Relaxed structures from a DFT study of an O vacancy near the interface of amorphous ZrO2 on amorphous SiO2

They can include metastable forms and reference structures, such as a clean host or a free molecule. Learned potentials proposed many of the starting structures, and made any amorphous part.

A periodic cell (O149Si35Zr40, charge +1, net moment 1 μB), relaxed in r2SCAN:
224
Lattice="11 0 0 0 11 0 0 0 24.5741" pbc="T T T"
O 7.065 3.71 0.028
Zr 8.042 7.36 0.129
Si 8.014 2.39 0.19
Zr 3.294 10.786 0.278
O 0.767 8.694 0.491
O 1.204 3.314 0.551
O 7.045 1.276 0.922
Zr 4.326 7.585 0.946
O 9.319 2.825 1.081
Zr 10.596 4.683 1.187
O 6.258 7.959 1.212
O 1.571 0.309 1.262
Zr 10.781 10.342 1.308
O 9.048 8.739 1.4
O 8.705 5.87 1.502
Zr 7.275 10.114 1.501
O 3.964 0.887 1.906
O 9.049 0.166 2.009
O 3.368 9.268 1.953
Zr 2.23 2.164 2.116
O 0.619 5.944 2.32
O 4.173 3.368 2.517
O 3.433 6.697 2.522
Zr 5.675 1.97 2.745
O 0.224 1.595 2.998
O 7.394 3.036 3
O 0.212 9.16 2.99
O 5.845 10.803 2.959
Zr 9.276 1.937 3.155
O 9.825 4.175 3.244
Zr 7.856 5.022 3.233
Zr 1.68 7.701 3.293
O 7.524 9.11 3.304
Zr 9.346 8.286 3.445
O 1.662 3.613 3.456
Zr 3.729 10.485 3.576
Zr 3.923 5.035 3.729
O 5.927 5.476 3.692
O 2.568 1.061 3.981
O 8.2 0.61 4.402
Zr 0.361 5.063 4.407
O 8.351 6.659 4.377
O 10.931 7.176 4.5
O 2.729 8.822 4.587
O 5.364 1.715 4.68
O 2.188 6.037 4.677
Zr 6.721 10.084 4.907
Zr 1.136 2.044 5.064
O 9.992 2.382 5.248
O 9.217 9.117 5.35
O 4.723 10.196 5.289
O 3.854 3.872 5.406
O 7.621 4.415 5.508
O 6.173 8.159 5.532
O 0.285 0.193 5.667
O 4.464 6.291 5.684
Zr 6.52 6.192 5.806
O 1.244 3.923 5.9
Zr 9.216 0.387 6.144
O 10.165 5.356 6.124
Zr 9.824 7.366 6.338
Zr 4.155 8.388 6.255
Zr 4.46 2.182 6.432
O 2.41 1.611 6.715
Zr 9.059 3.659 6.673
Zr 2.767 5.181 6.702
O 7.314 10.663 6.773
O 8.048 6.791 7.165
O 0.494 8.102 7.225
Zr 0.92 10.152 7.221
O 8.4 1.85 7.267
O 2.839 9.709 7.437
O 4.893 0.55 7.647
O 3.2 7.029 7.612
O 5.932 2.877 7.693
O 9.887 10.345 7.824
O 3.427 3.68 8.033
O 5.122 8.755 8.013
O 0.041 3.037 8.145
O 1.252 5.532 8.121
O 5.837 5.757 8.182
Zr 6.787 0.972 8.343
O 8.809 4.239 8.62
Zr 1.851 2.25 8.656
O 1.009 0.4 8.801
Zr 1.663 7.432 8.921
Zr 7.8 6.051 9.088
Zr 4.009 10.365 9.099
Zr 5.118 3.994 9.371
Zr 10.844 4.64 9.367
O 9.814 6.529 9.357
Zr 4.893 7.368 9.45
O 3.4 1.326 9.664
O 6.076 10.459 9.748
O 8.445 1.101 9.768
O 3.183 8.517 9.796
O 0.423 8.929 9.784
Zr 10.154 10.76 9.83
O 6.933 7.617 9.938
O 3.779 5.78 10.055
O 5.996 2.211 10.189
O 6.874 4.639 10.33
O 1.406 3.545 10.438
O 1.072 6.254 10.622
Zr 7.999 2.908 10.704
O 9.066 9.273 10.81
O 9.85 3.756 11.049
Zr 10.41 7.647 11.071
Zr 7.053 9.372 11.15
O 10.883 0.94 11.204
O 4.022 3.656 11.193
O 3.882 10.587 11.445
O 5.107 8.317 11.456
Zr 4.227 1.676 11.585
Zr 2.608 5.079 11.615
O 8.921 6.621 12.048
Zr 0.246 2.63 12.069
Si 4.173 9.294 12.365
O 7.366 10.875 12.374
O 2.376 1.895 12.519
O 7.943 2.411 12.595
O 0.389 7.756 12.765
O 5.497 1.598 13.09
Si 7.058 1.199 13.232
O 1.021 4.356 13.197
O 3.499 5.933 13.188
O 7.239 8.191 13.175
O 2.906 8.689 13.168
Si 8.371 7.035 13.485
O 5.197 9.733 13.586
Si 1.853 1.431 14.007
O 0.315 1.885 13.952
O 1.993 10.863 14.195
O 7.693 5.84 14.336
Si 0.057 7.565 14.32
Si 6.155 8.676 14.333
O 9.644 4.149 14.491
O 9.45 7.768 14.46
Si 2.293 9.34 14.531
Si 0.244 4.556 14.642
Si 4.312 6.06 14.568
O 5.352 7.324 14.664
O 7.477 0.944 14.781
O 5.064 4.633 14.803
O 0.418 6.13 14.939
O 2.797 2.185 15.067
O 0.948 8.659 15.099
Si 8.392 4.768 15.33
O 7.048 9.404 15.48
O 3.388 9.266 15.72
O 3.413 6.279 15.928
Si 7.703 10.852 15.923
O 0.693 3.845 16.029
O 7.214 3.839 15.982
Si 5.59 3.923 16.163
O 4.98 2.441 16.436
O 9.269 10.891 16.407
Si 3.429 2 16.536
O 9.106 5.495 16.597
O 3.138 0.511 17.054
O 0.373 1.388 17.081
Si 3.409 9.944 17.176
O 6.953 0.257 17.297
Si 0.948 2.92 17.315
O 4.987 4.803 17.416
Si 4.1 6.173 17.394
Si 10.055 0.616 17.622
O 2.55 2.916 17.55
O 5.19 7.333 17.698
O 4.839 9.833 17.833
Si 8.843 5.695 18.157
O 2.406 9.134 18.154
O 7.44 6.356 18.426
Si 6.243 10.3 18.362
O 9.243 1.739 18.499
O 2.964 6.485 18.532
O 0.243 3.438 18.69
O 9.999 6.724 18.698
O 7.058 8.924 18.676
Si 6.367 7.458 18.792
O 10.374 10.455 18.765
O 8.82 4.316 18.974
Si 2.587 7.927 19.21
Si 9.777 3.068 19.286
O 6.034 0.11 19.726
O 1.124 7.771 19.89
Si 10.663 7.228 20.038
O 5.87 7.146 20.301
Si 9.949 10.239 20.295
O 3.593 8.366 20.403
O 8.437 10.539 20.698
Si 7.05 0.403 20.917
O 7.347 1.97 20.937
O 9.751 2.854 20.903
O 10.379 6.293 21.293
Si 4.684 7.57 21.318
O 10.981 10.879 21.328
Si 8.405 2.808 21.827
O 3.902 6.295 21.924
O 7.788 4.264 22.121
O 6.336 10.978 22.281
O 5.367 8.526 22.453
O 1.049 7.543 22.745
Si 0.458 0.338 22.834
O 1 1.875 22.797
O 5.203 4.231 22.838
Si 10.645 6.687 22.885
O 2.589 4.122 22.968
Si 3.878 5.139 23.081
O 1.74 10.287 23.131
O 8.569 2.042 23.254
Si 6.705 4.617 23.291
O 9.431 7.623 23.297
Si 6.108 9.728 23.256
Si 1.973 2.82 23.727
O 6.842 6.161 23.653
Si 1.611 8.687 23.721
O 10.72 5.433 23.897
O 10.409 0.008 23.974
O 7.493 9.351 23.997
O 3.187 8.613 24.071
O 3.107 1.817 24.31
O 3.952 5.902 24.498
O 5.257 10.24 24.551

A periodic cell (O149Si35Zr40), relaxed in r2SCAN:
224
Lattice="11 0 0 0 11 0 0 0 24.5741" pbc="T T T"
Zr 8.069 7.423 0.03
O 7.012 3.767 0.096
Si 7.949 2.432 0.204
Zr 3.221 10.852 0.225
O 0.665 8.787 0.356
O 1.188 3.361 0.571
O 6.986 1.315 0.944
Zr 4.295 7.697 0.89
O 9.284 2.86 1.053
Zr 10.597 4.759 1.146
O 1.514 0.371 1.216
O 6.225 8.055 1.2
Zr 10.726 10.38 1.206
O 9.015 8.782 1.359
O 8.698 5.941 1.476
Zr 7.227 10.128 1.487
O 3.927 0.918 1.879
O 9.024 0.21 1.987
O 3.263 9.297 1.951
Zr 2.206 2.207 2.106
O 0.628 6.004 2.322
O 4.171 3.407 2.507
O 3.46 6.758 2.509
Zr 5.656 2.002 2.729
O 0.202 9.181 2.909
O 0.22 1.672 3.004
O 7.377 3.073 2.996
O 5.806 10.825 2.95
Zr 9.265 1.976 3.129
O 9.809 4.225 3.236
Zr 7.856 5.067 3.166
Zr 1.694 7.754 3.258
O 7.531 9.162 3.301
Zr 9.35 8.322 3.406
O 1.681 3.665 3.455
Zr 3.702 10.516 3.558
Zr 3.922 5.087 3.707
O 5.93 5.513 3.677
O 2.556 1.096 3.972
O 8.337 6.69 4.346
O 8.196 0.652 4.395
Zr 0.364 5.116 4.38
O 10.93 7.228 4.488
O 2.702 8.866 4.598
O 5.371 1.735 4.679
O 2.198 6.079 4.668
Zr 6.706 10.137 4.892
Zr 1.131 2.096 5.054
O 9.986 2.417 5.245
O 9.232 9.149 5.328
O 4.704 10.225 5.274
O 3.866 3.905 5.398
O 7.602 4.441 5.511
O 6.178 8.209 5.518
O 0.287 0.235 5.649
O 4.48 6.326 5.674
Zr 6.538 6.235 5.754
O 1.24 3.965 5.891
Zr 9.218 0.423 6.131
O 10.161 5.393 6.094
Zr 4.16 8.417 6.243
Zr 9.828 7.407 6.317
Zr 4.47 2.215 6.425
Zr 9.05 3.7 6.646
O 2.419 1.642 6.709
Zr 2.775 5.203 6.688
O 7.319 10.696 6.763
O 8.054 6.809 7.152
O 0.496 8.137 7.223
Zr 0.938 10.185 7.186
O 8.411 1.881 7.268
O 2.85 9.725 7.432
O 4.897 0.576 7.646
O 3.218 7.042 7.616
O 5.939 2.897 7.704
O 9.91 10.376 7.814
O 3.437 3.706 8.039
O 5.131 8.777 8.003
O 1.254 5.557 8.104
O 0.08 3.044 8.165
O 5.84 5.767 8.214
Zr 6.797 0.995 8.341
O 8.847 4.271 8.601
Zr 1.877 2.26 8.66
O 1.046 0.397 8.791
Zr 1.666 7.455 8.908
Zr 7.821 6.061 9.083
Zr 4.022 10.379 9.097
Zr 5.133 4.009 9.387
Zr 10.869 4.653 9.37
O 9.839 6.551 9.36
Zr 4.908 7.378 9.433
O 3.421 1.341 9.682
O 6.089 10.473 9.74
O 8.456 1.102 9.771
O 3.193 8.53 9.787
O 0.439 8.937 9.816
Zr 10.185 10.758 9.825
O 6.951 7.64 9.912
O 3.809 5.793 10.095
O 6.011 2.222 10.204
O 6.91 4.637 10.328
O 1.43 3.565 10.466
O 1.097 6.256 10.601
Zr 8.018 2.899 10.723
O 9.095 9.278 10.826
O 9.865 3.757 11.05
Zr 10.435 7.632 11.087
Zr 7.077 9.378 11.134
O 10.906 0.961 11.181
O 4.036 3.664 11.222
O 5.128 8.32 11.437
O 3.9 10.589 11.452
Zr 4.241 1.681 11.602
Zr 2.628 5.096 11.638
O 8.911 6.593 11.988
Zr 0.265 2.642 12.083
Si 4.187 9.282 12.355
O 7.373 10.868 12.378
O 2.389 1.883 12.541
O 7.969 2.393 12.614
O 0.427 7.565 12.786
O 5.516 1.594 13.104
O 7.28 8.176 13.138
O 2.917 8.653 13.136
Si 7.074 1.186 13.249
O 1.002 4.32 13.271
O 3.474 5.893 13.264
Si 8.37 6.971 13.44
O 5.211 9.706 13.582
O 0.307 1.83 13.944
Si 1.842 1.365 14.004
O 1.958 10.79 14.139
O 7.68 5.764 14.254
Si 0.073 7.454 14.347
Si 6.182 8.635 14.294
O 9.463 7.662 14.429
Si 2.285 9.279 14.506
O 9.649 4.147 14.615
Si 4.359 6.014 14.607
O 5.402 7.272 14.58
Si 0.253 4.501 14.736
O 7.486 0.9 14.797
O 5.072 4.564 14.805
O 2.781 2.042 15.111
O 0.455 6.069 15.064
O 0.931 8.612 15.065
Si 8.351 4.784 15.37
O 7.065 9.347 15.453
O 3.368 9.203 15.697
O 7.227 3.738 15.918
Si 7.675 10.79 15.926
O 3.623 6.299 16.038
O 0.697 3.723 16.097
Si 5.616 3.816 16.144
O 5.017 2.325 16.371
O 9.251 10.805 16.404
Si 3.484 1.867 16.551
O 8.847 5.637 16.644
O 0.388 1.22 17.05
O 3.324 0.381 17.113
Si 3.458 9.791 17.195
O 6.922 0.16 17.305
Si 0.986 2.762 17.346
O 5.039 4.622 17.442
Si 4.415 6.135 17.459
Si 10.184 0.318 17.591
O 2.579 2.741 17.578
O 5.783 7 17.639
O 4.921 9.497 17.762
Si 9.077 5.519 18.246
O 2.413 9.089 18.187
Si 6.242 10.143 18.358
O 8.757 3.926 18.633
O 3.396 6.606 18.603
O 0.264 3.107 18.75
O 10.548 5.883 18.669
O 7.203 8.896 18.731
O 10.377 10.177 18.759
O 9.479 1.308 18.924
Si 6.703 7.351 18.925
O 7.969 6.393 19.011
Si 2.599 7.878 19.279
Si 9.791 2.958 19.353
O 5.927 0.028 19.67
O 1.18 7.455 19.826
Si 0.664 5.813 20.001
Si 9.784 10.967 20.061
O 5.899 7.195 20.321
O 3.592 8.461 20.463
O 8.347 10.663 20.681
Si 6.901 0.431 20.874
O 7.172 2.014 20.899
O 9.596 2.897 20.956
O 10.857 0.226 21.202
O 10.487 6.022 21.261
Si 4.686 7.613 21.301
Si 8.212 2.849 21.827
O 3.923 6.319 21.892
O 7.628 4.305 22.146
O 6.206 0.003 22.248
O 5.355 8.513 22.504
Si 0.371 0.47 22.745
Si 10.643 6.645 22.708
O 1.014 7.584 22.667
O 0.937 1.995 22.794
O 2.517 4.214 22.991
O 5.103 4.255 22.955
O 1.626 10.375 22.991
Si 3.802 5.221 23.078
O 8.394 2.065 23.241
O 9.375 7.544 23.157
Si 6.056 9.761 23.252
Si 6.604 4.666 23.365
Si 1.527 8.77 23.59
Si 1.931 2.898 23.72
O 6.75 6.204 23.736
O 10.338 0.115 23.899
O 10.741 5.54 23.944
O 3.096 8.753 24.027
O 7.47 9.427 23.966
O 3.067 1.871 24.269
O 3.847 6.032 24.474
O 5.203 10.261 24.557

A periodic cell (O149Si35Zr40, charge +1, net moment 1 μB), relaxed in r2SCAN:
224
Lattice="11 0 0 0 11 0 0 0 24.5741" pbc="T T T"
O 7.018 3.762 0.094
Zr 8.046 7.404 0.072
Si 7.959 2.429 0.206
Zr 3.241 10.86 0.225
O 0.641 8.774 0.357
O 1.211 3.339 0.585
O 6.996 1.308 0.933
Zr 4.288 7.694 0.911
O 9.294 2.846 1.058
O 1.52 0.371 1.193
Zr 10.608 4.724 1.186
O 6.223 8.043 1.213
Zr 10.732 10.383 1.229
O 9.007 8.766 1.374
O 8.709 5.904 1.461
Zr 7.232 10.127 1.497
O 3.926 0.921 1.88
O 3.277 9.3 1.95
O 9.022 0.197 1.996
Zr 2.2 2.193 2.135
O 0.63 5.985 2.332
O 4.162 3.405 2.521
O 3.458 6.762 2.523
Zr 5.656 2.005 2.736
O 0.209 9.179 2.916
O 0.216 1.634 3.003
O 7.381 3.067 2.994
O 5.81 10.831 2.951
Zr 9.267 1.966 3.144
O 9.816 4.212 3.241
Zr 7.86 5.058 3.181
Zr 1.693 7.746 3.283
O 7.53 9.168 3.314
Zr 9.352 8.334 3.434
O 1.649 3.642 3.47
Zr 3.708 10.512 3.565
Zr 3.937 5.091 3.719
O 5.937 5.518 3.675
O 2.555 1.086 3.983
O 8.346 6.692 4.342
O 8.203 0.652 4.406
Zr 0.365 5.108 4.404
O 10.935 7.226 4.502
O 2.715 8.863 4.6
O 5.377 1.738 4.682
O 2.201 6.072 4.677
Zr 6.707 10.146 4.904
Zr 1.135 2.091 5.077
O 9.994 2.423 5.253
O 9.238 9.15 5.349
O 4.707 10.234 5.283
O 3.869 3.905 5.4
O 7.611 4.446 5.501
O 6.183 8.215 5.525
O 0.291 0.234 5.667
O 4.489 6.327 5.677
Zr 6.547 6.243 5.764
O 1.25 3.964 5.907
Zr 9.224 0.423 6.148
O 10.165 5.393 6.111
Zr 9.84 7.407 6.341
Zr 4.168 8.425 6.253
Zr 4.479 2.221 6.433
O 2.426 1.646 6.721
Zr 9.046 3.704 6.658
Zr 2.787 5.208 6.695
O 7.321 10.704 6.774
O 8.058 6.812 7.158
O 0.512 8.145 7.226
Zr 0.942 10.195 7.213
O 8.421 1.885 7.281
O 2.855 9.732 7.443
O 3.237 7.048 7.624
O 4.903 0.588 7.655
O 5.952 2.907 7.709
O 9.911 10.386 7.832
O 3.45 3.712 8.043
O 5.14 8.793 8.008
O 1.269 5.565 8.105
O 0.084 3.054 8.175
O 5.854 5.777 8.22
Zr 6.803 1.006 8.351
O 8.85 4.281 8.611
Zr 1.887 2.275 8.67
O 1.048 0.418 8.811
Zr 1.681 7.465 8.907
Zr 7.83 6.075 9.098
Zr 4.027 10.392 9.105
O 9.857 6.575 9.326
Zr 5.144 4.022 9.393
Zr 10.876 4.668 9.367
Zr 4.916 7.392 9.434
O 3.426 1.353 9.694
O 6.097 10.488 9.745
O 8.463 1.12 9.786
O 3.203 8.543 9.794
O 0.451 8.958 9.807
Zr 10.189 10.787 9.839
O 6.956 7.661 9.908
O 3.816 5.804 10.09
O 6.018 2.235 10.215
O 6.915 4.652 10.34
O 1.436 3.583 10.473
O 1.103 6.272 10.595
Zr 8.022 2.915 10.738
O 9.104 9.302 10.832
O 9.869 3.781 11.061
Zr 10.44 7.654 11.059
Zr 7.081 9.391 11.132
O 10.909 0.981 11.21
O 4.042 3.68 11.228
O 5.133 8.332 11.442
O 3.922 10.607 11.464
Zr 4.247 1.697 11.613
Zr 2.64 5.117 11.63
O 8.893 6.61 11.924
Zr 0.27 2.669 12.087
Si 4.191 9.292 12.36
O 7.362 10.865 12.402
O 2.395 1.898 12.555
O 7.968 2.398 12.629
O 0.412 7.562 12.771
O 5.515 1.605 13.127
O 7.258 8.16 13.131
O 2.89 8.685 13.111
O 3.5 5.933 13.249
Si 7.072 1.192 13.261
O 1.034 4.346 13.281
Si 8.352 6.953 13.382
O 5.199 9.686 13.611
Si 1.835 1.394 14.014
O 0.308 1.88 13.964
O 7.67 5.703 14.147
O 1.933 10.82 14.166
Si 0.049 7.46 14.325
Si 6.191 8.628 14.309
O 9.433 7.626 14.399
Si 2.254 9.298 14.481
O 9.674 4.128 14.592
Si 4.364 6.013 14.602
Si 0.271 4.518 14.733
O 5.429 7.26 14.652
O 7.489 0.909 14.813
O 5.055 4.547 14.789
O 0.897 8.629 15.042
O 2.761 2.076 15.134
O 0.435 6.089 15.07
Si 8.331 4.738 15.27
O 7.099 9.351 15.452
O 3.348 9.203 15.665
O 7.223 3.696 15.856
Si 7.72 10.791 15.922
O 3.584 6.255 16.025
O 0.703 3.797 16.137
Si 5.614 3.781 16.106
O 5.009 2.296 16.379
O 9.313 10.844 16.373
Si 3.464 1.867 16.564
O 8.781 5.631 16.552
O 3.23 0.382 17.12
O 0.397 1.319 17.095
Si 3.462 9.797 17.15
O 7.032 0.138 17.345
Si 1.011 2.845 17.383
O 5.083 4.61 17.415
Si 4.353 6.07 17.447
Si 10.209 0.371 17.58
O 2.605 2.785 17.604
O 5.62 7.051 17.699
O 4.945 9.586 17.687
Si 8.934 5.494 18.136
O 2.467 8.999 18.136
Si 6.261 10.155 18.361
O 8.797 3.913 18.558
O 10.368 6.044 18.632
O 3.281 6.435 18.605
O 10.404 10.218 18.739
O 0.318 3.259 18.806
O 7.142 8.857 18.778
O 9.539 1.359 18.94
O 7.821 6.305 18.939
Si 6.598 7.332 18.949
Si 2.651 7.81 19.228
Si 9.831 3 19.36
O 5.928 0.043 19.667
O 1.215 7.466 19.818
Si 10.704 6.949 19.952
Si 9.802 10.988 20.054
O 5.887 7.112 20.38
O 3.613 8.388 20.413
O 8.354 10.668 20.631
Si 6.915 0.438 20.866
O 7.204 2.019 20.889
O 9.598 2.99 20.951
O 10.855 0.24 21.208
O 10.548 6.004 21.283
Si 4.675 7.577 21.338
Si 8.216 2.874 21.831
O 3.869 6.31 21.923
O 7.607 4.322 22.144
O 6.241 10.992 22.242
O 5.332 8.525 22.495
O 1.006 7.581 22.672
Si 0.362 0.464 22.763
O 0.921 1.991 22.804
Si 10.673 6.606 22.797
O 2.499 4.201 22.979
O 5.089 4.252 22.969
O 1.612 10.36 22.983
Si 3.783 5.206 23.115
O 8.416 2.086 23.234
O 9.373 7.459 23.187
Si 6.069 9.754 23.251
Si 6.59 4.667 23.378
Si 1.521 8.774 23.608
Si 1.934 2.878 23.727
O 6.717 6.208 23.746
O 10.325 0.102 23.908
O 10.801 5.451 23.931
O 3.09 8.746 24.033
O 7.476 9.396 23.961
O 3.09 1.85 24.218
O 3.819 6.016 24.505
O 5.217 10.256 24.552

A periodic cell (O149Si35Zr40), relaxed in r2SCAN:
224
Lattice="11 0 0 0 11 0 0 0 24.5741" pbc="T T T"
O 7.069 3.702 0.022
Zr 8.028 7.355 0.122
Si 8.026 2.389 0.183
Zr 3.272 10.759 0.281
O 1.181 3.317 0.531
O 0.816 8.67 0.518
O 7.058 1.273 0.924
Zr 4.325 7.562 0.94
O 9.32 2.835 1.087
Zr 10.581 4.702 1.133
O 6.245 7.952 1.228
O 1.56 0.295 1.303
Zr 10.775 10.31 1.268
O 9.039 8.746 1.408
O 8.692 5.87 1.502
Zr 7.279 10.114 1.496
O 3.963 0.877 1.905
O 9.07 0.171 2.009
O 3.362 9.253 1.955
Zr 2.237 2.169 2.092
O 0.61 5.947 2.294
O 4.193 3.358 2.497
O 3.425 6.681 2.517
Zr 5.681 1.959 2.735
O 0.245 1.657 3.021
O 7.399 3.03 3.003
O 0.205 9.16 2.993
O 5.841 10.799 2.954
Zr 9.285 1.942 3.146
O 9.824 4.18 3.239
Zr 7.853 5.017 3.223
Zr 1.674 7.706 3.267
O 7.522 9.117 3.308
O 1.73 3.652 3.439
Zr 9.343 8.289 3.439
Zr 3.719 10.483 3.567
Zr 3.896 5.011 3.714
O 5.919 5.458 3.69
O 2.58 1.072 3.983
O 8.2 0.61 4.398
Zr 0.364 5.064 4.378
O 8.337 6.659 4.372
O 10.924 7.168 4.482
O 2.718 8.819 4.58
O 5.376 1.71 4.679
O 2.183 6.043 4.673
Zr 6.712 10.092 4.902
Zr 1.139 2.046 5.052
O 9.987 2.375 5.251
O 9.224 9.115 5.35
O 4.711 10.196 5.283
O 3.859 3.871 5.41
O 7.618 4.412 5.51
O 6.166 8.163 5.527
O 0.287 0.195 5.666
O 4.46 6.292 5.681
Zr 6.513 6.192 5.781
O 1.24 3.92 5.883
Zr 9.214 0.388 6.138
O 10.167 5.35 6.105
Zr 4.147 8.383 6.245
Zr 9.822 7.357 6.322
Zr 4.46 2.173 6.421
O 2.413 1.611 6.713
Zr 9.062 3.659 6.664
Zr 2.758 5.18 6.693
O 7.312 10.662 6.769
O 8.047 6.782 7.154
O 0.485 8.093 7.223
Zr 0.913 10.142 7.214
O 8.396 1.85 7.264
O 2.834 9.705 7.435
O 4.894 0.543 7.645
O 3.185 7.027 7.601
O 5.926 2.872 7.686
O 9.883 10.345 7.822
O 3.421 3.68 8.033
O 5.118 8.744 8.009
O 0.044 3.032 8.143
O 1.245 5.526 8.123
O 5.829 5.753 8.185
Zr 6.787 0.969 8.342
O 8.813 4.234 8.615
Zr 1.851 2.243 8.651
O 1.006 0.392 8.794
Zr 1.659 7.425 8.923
Zr 7.799 6.043 9.075
Zr 4.011 10.354 9.096
Zr 5.117 3.989 9.361
Zr 10.842 4.63 9.374
O 9.806 6.515 9.38
Zr 4.898 7.361 9.451
O 3.398 1.312 9.658
O 6.078 10.449 9.748
O 8.447 1.095 9.764
O 3.184 8.507 9.793
O 0.421 8.92 9.782
Zr 10.155 10.752 9.828
O 6.941 7.607 9.941
O 3.776 5.776 10.05
O 5.999 2.204 10.177
O 6.877 4.632 10.324
O 1.406 3.535 10.438
O 1.073 6.249 10.63
Zr 8 2.902 10.703
O 9.068 9.262 10.81
O 9.852 3.743 11.05
Zr 10.415 7.641 11.09
O 10.886 0.934 11.197
O 4.025 3.646 11.178
Zr 7.058 9.366 11.16
O 3.878 10.574 11.443
O 5.114 8.308 11.453
Zr 4.224 1.666 11.576
Zr 2.609 5.065 11.613
Zr 0.251 2.619 12.081
O 8.958 6.616 12.105
Si 4.186 9.287 12.369
O 7.387 10.882 12.361
O 2.381 1.897 12.516
O 7.943 2.413 12.593
O 0.409 7.805 12.768
O 5.5 1.591 13.069
Si 7.062 1.198 13.23
O 1.015 4.348 13.198
O 3.52 5.91 13.169
O 7.264 8.198 13.183
O 2.945 8.668 13.197
Si 8.405 7.059 13.534
O 5.228 9.743 13.567
O 0.329 1.854 13.95
Si 1.875 1.422 14.012
O 2.051 10.855 14.182
Si 0.089 7.598 14.328
Si 6.17 8.683 14.336
O 7.734 5.893 14.422
O 9.651 4.17 14.531
O 9.487 7.825 14.479
Si 4.328 6.056 14.554
O 5.353 7.333 14.633
Si 2.347 9.339 14.56
Si 0.254 4.57 14.655
O 7.459 0.946 14.778
O 5.102 4.644 14.798
O 0.438 6.149 14.915
O 2.819 2.183 15.061
O 0.995 8.669 15.118
Si 8.429 4.807 15.412
O 7.056 9.413 15.48
O 3.441 9.274 15.749
O 3.405 6.275 15.891
Si 7.687 10.874 15.945
O 0.735 3.855 16.023
O 7.234 3.878 16.03
Si 5.606 3.941 16.176
O 4.997 2.453 16.424
O 9.235 10.958 16.448
Si 3.449 1.998 16.536
O 9.178 5.508 16.665
O 3.159 0.505 17.043
O 0.366 1.412 17.092
Si 3.402 9.935 17.222
O 6.869 0.257 17.281
Si 0.963 2.93 17.323
O 4.958 4.81 17.407
Si 4.078 6.185 17.37
O 2.569 2.912 17.545
O 5.168 7.352 17.633
Si 10.037 0.666 17.68
O 4.787 9.834 17.969
O 2.362 9.114 18.144
Si 8.868 5.802 18.22
O 7.362 6.292 18.345
Si 6.237 10.285 18.385
O 9.236 1.855 18.48
O 2.956 6.48 18.506
O 7.064 8.9 18.609
O 0.288 3.472 18.697
O 9.848 6.965 18.747
Si 6.349 7.445 18.732
O 10.338 10.521 18.795
O 8.909 4.437 19.067
Si 2.512 7.896 19.213
Si 9.818 3.142 19.305
O 6.1 0.082 19.758
O 1.087 7.683 19.875
Si 10.497 7.614 20.084
O 5.844 7.164 20.248
Si 9.981 9.983 20.3
O 3.545 8.345 20.397
O 8.472 10.432 20.742
Si 7.148 0.345 20.933
O 7.434 1.919 20.935
O 9.807 2.886 20.922
O 10.247 6.503 21.269
Si 4.668 7.576 21.282
O 10.975 10.802 21.324
Si 8.455 2.792 21.821
O 3.928 6.286 21.922
O 7.791 4.232 22.11
O 6.373 10.991 22.299
O 5.364 8.537 22.418
Si 0.454 0.296 22.781
O 1.014 1.838 22.781
O 5.209 4.213 22.834
Si 10.607 6.721 22.838
O 1.063 7.508 22.764
O 2.598 4.1 22.963
Si 3.884 5.125 23.067
Si 6.096 9.734 23.24
O 1.752 10.265 23.153
O 8.61 2.046 23.265
Si 6.715 4.597 23.272
O 9.481 7.693 23.415
O 6.862 6.145 23.63
Si 1.958 2.803 23.712
Si 1.626 8.655 23.72
O 10.66 5.432 23.841
O 7.465 9.341 24.014
O 10.429 10.993 23.965
O 3.204 8.587 24.068
O 3.079 1.815 24.352
O 3.96 5.877 24.494
O 5.235 10.249 24.534
